With r2SCAN meta-GGA, we obtain for an O atom (bonded to 4 In at 2.11 to 2.32 Å) in a-In₂O₃ (defect-free, quenched sample 5) (remark: such values missed their lab check; a learned potential made the glass) a ¹⁷O quadrupole coupling C_Q (eQV_zz/h) of 3.08 MHz and a quadrupolar asymmetry of 0.48. Calculations on *CH₃CCH → *CH₃CC + *H on Ni₂Al₃(10-11) (Al-terminated) with RPBE//rev-vdW-DF2 (remark: not checked against measurements) yield an energy change of the surface reaction, each species adsorbed on its own of 0.40 eV. Calculations on an Al-site vacancy adjacent to a Sc-on-Al substitution in wurtzite AlN (charge 0, spin 3/2, about Cs symmetry, nucleus: N with 2 Al at 1.83 Å and 1 Sc at 2.00 Å, 3.23 Å from the atom with the most spin) with HSE06 hybrid DFT yield an isotropic part of the nitrogen-14 hyperfine tensor of 10.3 MHz, a ¹⁴N dipolar HFCC A_dip (A∥ = A_iso + 2A_dip) of 6.48 MHz, a CQ(¹⁴N) of 3.40 MHz, a η_EFG of 0.47, a local spin population from Voronoi analysis of 0.429 electrons and a s-orbital spin population in the atom's PAW sphere of 0.016 electrons. Calculations on a Zn atom (bonded to 4 O at 1.93 to 2.04 Å) in amorphous In-Ga-Zn-O (In:Ga:Zn = 1:1:4) (defect-free, quenched sample 5) with r2SCAN meta-GGA (remark: such values missed their lab check; a learned potential made the glass) yield a ⁶⁷Zn quadrupole coupling C_Q (eQV_zz/h) of 19.3 MHz and a quadrupolar asymmetry of 0.48. With harmonic transition-state theory on optB88-vdW//rev-vdW-DF2, we obtain for the reaction Ni(C2H5)Cl* → NiCl* + C2H5* on Al-terminated NiAl(100) (remark: the same calculation in rev-vdW-DF2 missed its lab check on barriers) a log10 kf(200 °C) in s⁻¹ of 8.2, a log10 kf(300 °C) in s⁻¹ of 9.1, a log10 kf(400 °C) in s⁻¹ of 9.7 and a log10 kb (s⁻¹ per site, unit coverages) at 300 °C of 6.5. Calculations on As on B's site next to Be on B's site in cubic BAs (space group F-43m) (charge -1, atom: Be with 4 As at 2.12 to 2.14 Å, part of the defect) with r²SCAN ΔSCF (remark: such values missed their lab check, which had only other elements; one k-point can split like atoms by about 0.3 eV) yield a ΔEB(Be 1s) relative to Be_B (q = -1) of 0.23 eV. Calculations on an O atom (bonded to 3 Al at 1.80 to 1.84 Å; 3.0 Å from the defect's centre; 1.8 Å into the amorphous Al2O3 from the interface) at an As dangling bond (backed by one Al, one Ga and one In) with O in place of the As (charge 0; 0.7 Å into the In0.5Ga0.5As from the interface) in a stack of Al2O3 on As-terminated In0.5Ga0.5As(001) with r²SCAN ΔSCF on HSE06 geometries (remark: atoms' shifts narrowly missed their lab check; one small model of the interface; the alloy is an ordered stand-in) yield a ΔEB(O 1s) referenced to the average line position inside the a-Al₂O₃ layer without the defect of -0.40 eV. Calculations on a Si-on-Hf substitution adjacent to a S-on-O substitution in monoclinic HfO₂ (charge -1, spin 1/2, on the O site with 4 Hf at a mean 2.20 Å, about C1 symmetry, nucleus: O with 4 Hf at 2.13 to 2.34 Å, 5.01 Å from the atom with the most spin) with HSE06 hybrid DFT (remark: this charge is never the stable one) yield an isotropic hyperfine parameter a for ¹⁷O of -7.86 MHz, an axial component of the ¹⁷O hyperfine tensor, (A∥ − A_iso)/2 of -1.59 MHz, a CQ(¹⁷O) of -0.79 MHz, a η_EFG of 0.75, a local spin population from Voronoi analysis of 0.017 electrons and a s-orbital spin population in the atom's PAW sphere of 0.001 electrons. Calculations on Zr impurity in MoSi₂ (space group I4/mmm) (rich limits set by the pure elements or spontaneous vacancies, ignoring other compounds) with optB86b-vdW on r²SCAN geometries (remark: the same calculation in r2SCAN missed its lab check; may not be converged with the cell's size; this route is in doubt) yield a Mo-rich equilibrium activation enthalpy of diffusion via V_Mo, with its most stable site as the zero of energy of 9.27 eV and an equilibrium activation energy for diffusion by the Mo vacancy mechanism, relative to its most stable site (Si-rich limit) of 7.89 eV. Calculations on NiSi₂ (space group Fm-3m) (fluorite-type structure, in tension along [100], other stresses relaxed) with r2SCAN meta-GGA yield a true tensile stress σ at ε = 30% of 23.3 GPa, a true tensile stress σ at ε = 32.5% of 24.3 GPa, a true tensile stress σ at ε = 35% of 25.5 GPa and a true tensile stress σ at ε = 37.5% of 26.6 GPa. Calculations on a Rh-on-La substitution in rhombohedral AlLaO₃ with HSE06 hybrid DFT (remark: a charge may not be stable) yield a max. stable charge state q of 3 e and a lowest stable charge state of -3 e. With HISS, we obtain for an interstitial Fe atom in wurtzite GaN (space group P6₃mc) (net spin 4 μB at charge +2 and 3 μB at charge +1) (remark: such values missed their lab check) a vertical emission energy for radiative electron capture at charge state +2 of 1.18 eV, an E_opt (vertical), electron photoionization to the conduction band from charge +1 of 2.61 eV, a vertical emission energy for recombination of a valence band hole with the defect in charge state +1 of 1.45 eV and a vertical photoionisation energy for hole release from charge state +2 of 2.88 eV. Calculations on a Ga atom (bonded to 4 O; 3.16 Å from the defect) at an O vacancy holding one H (charge +1; as H on metal; the missing O was bonded to 2 Ga and 1 Zn; nearest metals Ga at 1.8 Å, Zn at 2.1 Å, Ga at 2.7 Å, Ga at 3.6 Å and Ga at 3.6 Å) in gallium zinc oxide (amorphous, 2 Ga per 1 Zn) with r2SCAN meta-GGA (remark: such values missed their lab check; a learned potential made the glass; the sign means little, as η is near 1) yield a quadrupole interaction constant C_Q of the ⁷¹Ga nucleus of -17.6 MHz and a quadrupolar asymmetry of 0.93. With r2SCAN meta-GGA, we obtain for a Zn atom (bonded to 4 O at 1.93 to 2.06 Å) in amorphous In-Zn oxide (In:Zn = 1:2) (defect-free, quenched sample 3) (remark: such values missed their lab check; a learned potential made the glass) a ⁶⁷Zn quadrupole coupling C_Q (eQV_zz/h) of -14.5 MHz and a quadrupolar asymmetry of 0.69. Calculations on the gas-phase dissociative ionization e⁻ + Fe(OAc)3 → Fe(OAc)2 + OAc⁺ (rearranged) + 2 e⁻ with PBE0-D3(BJ)//ωB97X-D3(BJ) (remark: not checked against measurements) yield a thermodynamic threshold energy at 0 K of 10.64 eV. Calculations on an O atom (bonded to 3 Ga; 2.88 Å from the defect) at an O vacancy holding one H (charge +1; as H on metal; the missing O was bonded to 3 Ga; nearest metals Ga at 1.9 Å, Ga at 2.2 Å, Ga at 2.5 Å, Ga at 3.4 Å and Ga at 3.4 Å) in indium gallium oxide (amorphous, 1 In per 5 Ga) with LAK on r²SCAN geometries (remark: such values missed their lab check; a learned potential made the glass; includes a lasting rearrangement of the glass) yield a ¹⁷O quadrupole coupling C_Q (eQV_zz/h) of 4.32 MHz. With rev-vdW-DF2, we obtain for an ordered monolayer of the phosphonic acid C18H39O3P (R-PO(OH)2 → RPO3* + H2, R = octadecyl) on unmodified platinum (111) (5 molecules per nm², 1 per cell) (remark: this kind of calculation missed its lab check; such tilts were far too large) a tail tilt angle θ from the surface normal of 32 °. Calculations on an O atom (neighbours Ga at 1.96 Å (which has 5 O), In at 2.03 Å (4 O), In at 2.16 Å (5 O); 2.79 Å from the defect) at an O vacancy holding one H (charge +1; as H on metal; the missing O was bonded to 1 In and 2 Ga; nearest metals Ga at 1.9 Å, Ga at 1.9 Å, In at 2.4 Å, In at 3.4 Å and Ga at 3.5 Å) in amorphous In-Ga oxide (In:Ga = 1:1) with r2SCAN meta-GGA (remark: not checked against measurements; a learned potential made the glass; without the cell's charged background, about 0.2 eV higher per unit of positive charge; with the core hole its sign may differ) yield a ΔEB(O 1s, initial state) with respect to the pristine-film O average of 0.27 eV and an initial-state contribution to the O 1s binding energy shift, referenced to the same atom with no defect present of 0.45 eV. Calculations on the O atom (of those within 4 Å) whose 1s level changes most at an O vacancy holding one H (charge +1) in gallium zinc oxide (amorphous, 1 Ga per 1 Zn) with r2SCAN meta-GGA (remark: such values missed their lab check; a learned potential made the glass; some sites include a lasting rearrangement of the glass) yield a mean ¹⁷O abs(C_Q), 4 sites bonded to 3 Ga of 5.10 MHz and a site-averaged magnitude of C_Q for ¹⁷O coordinated to 1 Ga and 2 Zn (4 sites) of 5.03 MHz. With rev-vdW-DF2//r²SCAN+rVV10, we obtain for the reaction N(surface) + H2O(g) + 1/2 H2(g) → O(surface) + NH3(g) on O-substituted ZrN(100) (7.2 N per nm² replaced, starting from the bare surface) (0.84 nm² cell) (remark: not checked against measurements) an average reaction energy from zero to this coverage of -0.07 eV and an average reaction energy from 4.8 per nm² to this coverage of 0.34 eV. With r²SCAN on r²SCAN+rVV10 geometries, we obtain for P-substituted 2H-MoTe₂ (P63/mmc, 1% of Te replaced, N_P = 2.6×10²⁰ cm⁻³) (bulk layered crystal, periodic array of neutral dopants, at the undoped r2SCAN+rVV10 lattice, no spin-orbit coupling) (remark: not checked against measurements) an energy of the conduction valley at K relative to the band edge in the undoped host of 0.138 eV, a doping-induced change in the K conduction-valley energy relative to the CBM of -0.020 eV and a depth of the valence valley at K below the valence band edge in the undoped host of 0.071 eV. With ωB97M-V//ωB97X-D3(BJ), we obtain for the pre-reactive complex in the gas-phase reaction of Al(CH₃)₂Cl with HN(CH₃)₂ forming Al(N(CH₃)₂)(CH₃)Cl and CH₄ (singlet) (remark: not checked against measurements) a H(298 K) − ΣH(free reactants, 298 K) of -134.7 kJ/mol. With LAK with a full core hole on r²SCAN geometries, we obtain for an O atom (of a hydroxyl; neighbours Zn at 2.07 Å (which has 4 O), In at 2.22 Å (6 O), In at 2.35 Å (6 O); H at 0.974 Å; 0.97 Å from the defect) at interstitial H (charge +1; as a hydroxyl; nearest metals Zn at 2.4 Å, In at 2.5 Å, Zn at 2.5 Å, In at 2.6 Å and Zn at 3.0 Å) in indium zinc oxide (amorphous, 1 In per 3 Zn) (1 eV broadening, energy scale calibrated to ZnO's measured peak) (remark: such values missed their lab check; a learned potential made the glass) an O K-edge absorption threshold (taken at a cross-section of 0.25 Mb) of 533.56 eV, an E_centroid (O K-edge XAS, 528–548 eV) of 539.00 eV, an energy of the 1st of 3 peaks in the oxygen K-edge X-ray absorption spectrum of 535.6 eV, an O K-edge absorption peak energy (2nd of 3 peaks) of 538.8 eV and a photon energy at the 3rd of 3 O K-edge absorption maxima of 544.3 eV. Calculations on an MFM capacitor at V = 0 (film: Pca21 Hf₀.₅Zr₀.₅O₂ (001), both electrodes: TiN (111) with N termination) (8 cation planes thick, ordered alloy, rock-salt TiN strained to fit the film, abrupt single-domain model, polarization counted from cubic fluorite, with 1/2 O removed for each outermost cation at its top interface, polarized toward the top interface) with TASK on r²SCAN+rVV10 geometries (remark: not checked against measurements; an electrode reconstructed; an electrode reconstructed in the reference capacitor) yield a top-interface CBO shift from the stoichiometric-interface value of -1.69 eV.